| Crystal | Space group | System | Theory | Remark | Result |
|---|---|---|---|---|---|
| HfZrO4 | Pc | N on O's site next to N on O's site, polar orthorhombic phase, Hf and Zr in alternate (001) planes, charge +1, spin 1/2, on the O site with 1 Hf and 2 Zr at a mean 2.11 Å and the O site with 1 Hf and 2 Zr at a mean 2.11 Å, about C1 symmetry, nucleus: Zr with 5 O at 2.05 to 2.22 Å and 2 N at 2.06 to 2.20 Å, 2.06 Å from the atom with the most spin | r²SCAN on HSE06 geometries | - | ⁹¹Zr quadrupole coupling constant CQ 53.4 MHz; Voronoi atomic spin population ρ -0.002 electrons |
| bare α-Al2O3(1-102) | - | surface Al atom (bonded to 5 O, and to S of the adsorbate; 0.2 Å below the adsorbate-free surface's top heavy atom) beside intact adsorbed EtSH, coverage 0.82 per nm² | PBEsol ΔSCF on r²SCAN+rVV10 geometries | its lab check passed, but had no case like this; its calibration, in a metal, may not carry over; at best metastable, as a reacted form is lower | Al 2p3/2 binding energy (referenced to the vacuum level of the adsorbate-free surface, calibrated to one measured line) 78.93 eV |
| amorphous oxide with a metal composition of In:Ga:Zn = 1:2:1 | - | O atom (bonded to 1 In and 2 Ga; 2.98 Å from the defect) at interstitial H (charge -1; as H on metal; nearest metals Ga at 1.7 Å, In at 2.1 Å, Zn at 3.5 Å, Ga at 3.6 Å and Ga at 3.8 Å) | DFT-r2SCAN | not checked against measurements; a learned potential made the glass; usually not the lowest form at this charge; includes a lasting rearrangement of the glass; without the cell's charged background, about 0.2 eV higher per unit of positive charge; with the core hole its sign may differ | O 1s XPS binding energy shift (initial-state approximation) referenced to the mean of all O sites in the defect-free film 0.12 eV; defect-induced initial-state shift in the O 1s binding energy of the same atom 0.03 eV |
| α-cristobalite SiO2(101) with 4.9 single silanols per nm² | - | band of the Si-O stretch of OH bonded to Si (mixed with the motion of the slab's own bonds; the higher in wavenumber of 2 such; 3 modes per cell) at the reacting site after the step O-MoCl4* + BEt3 → O-MoEtCl3* + BEt2Cl (earlier: MoCl5 binds at O-H and loses Cl as HCl), 1.6 nm² cell | r²SCAN+rVV10 | the product may have lower forms | average interatomic distance in the bonds that stretch 1.620 Å; longitudinal Cartesian force constant between the bonded atoms 27.7 eV/Å²; proportion of the band due to the named motion 65 % |
| hydroxylated monoclinic HfO2(001), with 7.6 bridging OH per nm², then modified (added HCl: 7.6 per nm²) | - | recoil ejection of HCl from the surface, kick along the outward normal to the group HCl as a whole, which has no covalent bonds to the surface and whose Cl is outermost, 1.06 nm² cell at 0 K | r²SCAN+rVV10 on r²SCAN geometries | not checked against measurements | energy to remove a neutral HCl fragment to infinity without any relaxation 0.54 eV |
| Si0.5Ge0.5(100)-(2×1) slab with every dimer atom bonded to a single H | - | etch step H(g) → H (on its neighbour Ge), with the surface's Ge-Ge parted (the first reaction of H• near the Si-Ge back bond of (*Ge)(*Si)SiH2; once the site has reacted with 1 H2), near the site: one Ge atom starts bonded to Si at 2.39, Ge at 2.43, Ge at 2.44, Ge at 2.45 Å, 1.22 nm² cell | rev-vdW-DF2//r²SCAN+rVV10 | not checked against measurements; one random arrangement of the alloy | energy of the product relative to the separated reactants -1.04 eV |
| surface reaction SiHCl3(ad) → SiHCl2(ad) + Cl(ad) on the Si termination of C54-TiSi2(111) in the presence of 13.2 preadsorbed F atoms per nm² | - | in-plane cell area 1.36 nm² | optB88-vdW//rev-vdW-DF2 | the same calculation in rev-vdW-DF2 missed its lab check on clean surfaces' barriers; the surface itself rearranges; counts from the reactant's rearranged layer; the search may have missed a lower arrangement of the layer; may include a further rebuilding of the surface; the layer is metastable; further bonds break past the saddle | transition-state energy referenced to the vapour-phase reactant 2.09 eV; ETS(covered) − ETS(clean), both relative to the gas phase 1.87 eV |
| TiAl | No. 123 | free-standing (111) nanofilm (thickness 1.39 nm), hkl in the 4-atom cell basis, number of atomic layers = 6 | RPBE on rescaled r²SCAN geometries | this method missed its lab check on elements' work functions | WF 4.20 eV |
| initially clean Pt(111) after adsorption of 5.0 Br atoms per nm² | - | surface area of 0.80 nm² per cell | r²SCAN+rVV10 | r2SCAN+rVV10's magnetism here may be an artefact | Bader charge averaged over added bromine atoms that occupy fcc hollow sites and bind 3 Pt each -0.20 e; mean bonded Br–Pt interatomic distance for added bromine occupying an fcc hollow and attached to 3 Pt 2.623 Å |
| amorphous Ga-Zn-O with Ga:Zn = 1:1 | - | O atom (bonded to 2 Ga and 2 Zn at 1.84 to 2.06 Å), non-defective cell, melt-quench realization 8 | DFT-r2SCAN | such values missed their lab check; a learned potential made the glass | ¹⁷O QCC (C_Q) -3.08 MHz; asymmetry parameter of the nuclear quadrupole interaction 0.23 |
| carbon-doped P6₃mc InN with 1.39% substitution on the indium sublattice (4.5×10²⁰ dopant atoms/cm³) | - | dopants neutral and periodically arranged, cell fixed at undoped r2SCAN, Wyckoff site symmetry m, no SOC | LAK on r²SCAN geometries | not checked against measurements | rigid-band EF − E_CBM of the pure host at equal electron concentration 1.178 eV; electronic density of states at EF from the undoped band structure, rigidly filled with the same number of conduction electrons 1e+21 per eV per cm³ |
| product complex for the gas-phase protonolysis reaction Ta(CH3O)5 + HCl → Ta(CH3O)4Cl + CH3OH | - | spin-zero state | ωB97M-V//ωB97X-D3(BJ) | not checked against measurements | relative enthalpy ΔH at 298 K (isolated reactants taken as zero) -100.1 kJ mol⁻¹ |
| unfunctionalized AlN(10-10) | - | ordered monolayer of C6H6O (R-OH → RO* + H*, R = phenyl, H* on a surface anion) | r²SCAN+rVV10 on rev-vdW-DF2 geometries | not checked against measurements; a small difference, which magnifies errors | differential reaction energy per molecule from 2.59 to 3.24 molecules/nm² (negative = favorable) -4.2 eV; differential reaction energy per molecule from 3.24 to 4.32 molecules/nm² (negative = favorable) -2.5 eV |
| IrO2 | No. 136 | vacancy-mediated Be diffusion, substituting for Ir, as a complex with a vacant Ir site | RPBE on r²SCAN geometries | not checked against measurements; a structure wasn't relaxed in its final electronic state | vacancy–solute binding energy, positive for attraction 0.02 eV |
| 4H-SiC | P63mc | Mg on Si's site next to Mg on Si's site, on the hexagonal site of Si and the quasi-cubic site of Si, net spin 2 μB at charge 0 and 3 μB at charge -1, in a metastable form at charge 0 | DD-r²SCAN | may be a broken-symmetry spin state; the spin is unsure; such values missed their lab check | luminescence band width at 0 K for capture of an electron by the defect with charge 0 0.36 eV; FWHM at 0 K of the luminescence from hole capture by a centre of charge -1 0.32 eV |
| the reaction Ir(EtCp)(cod)* → Ir(cyclo[CCH2CH2CHCHCH2CH2CH])(EtCp)* + H* on Ir(211) precovered with 7.7 CO per nm² | - | 1.82 nm² cell, cod: 1,5-cyclooctadiene | harmonic transition-state theory on optB88-vdW//rev-vdW-DF2 | the same calculation in rev-vdW-DF2 missed its lab check on clean surfaces' barriers; the barrier may be too high, as the path starts above the reactants' lowest state; may be too fast, as any rise to the separated fragments isn't counted | log10(k1/s⁻¹), forward step, T = 200 °C -5.5; log10(k1/s⁻¹), forward step, T = 300 °C -2.3; log10(k1/s⁻¹), forward step, T = 400 °C -0.1 |